formula & symmetry & case & functional & result \\
\hline
manganese(IV) sulfate & C2/m & - & r²SCAN+U+rVV10 and HSE06 & frequency of the most intense IR-active phonon 992 cm^-1; I$_{IR}$ of the strongest band 3097 km/mol; total IR intensity 8806 km/mol; highest polar LO phonon frequency 1377 cm^-1 \\
high-pressure clinoenstatite (MgSiO3) & C2/c & O 1s core level & HSE06 & BE relative to the VBM 527.78 eV \\
Cu$_2$MgO$_4$ & I4$_1$/a & - & r²SCAN & ⟨ħω_LO⟩ 40 meV \\
AgCuAl$_2$Te$_4$ & I-4 & electrons & HSE06 with spin–orbit coupling & thermoelectric power at 600 K and a carrier density of 1e+18 cm⁻³ -386 uV/K; thermoelectric power at 600 K and a carrier density of 1e+19 cm⁻³ -217 uV/K; thermoelectric power at 600 K and a carrier density of 1e+20 cm⁻³ -141 uV/K; thermoelectric power at 600 K and a carrier density of 1e+21 cm⁻³ -95 uV/K \\